[r2SCAN+rVV10] CaGa5 (P6/mmm, #191): E_f = -0.2 eV atom⁻¹
[r2SCAN+rVV10] ThIr3Si2 (P6/mmm), (0001) surface (remark: perhaps lowered by a distortion): specific surface energy = 2.3 J/m²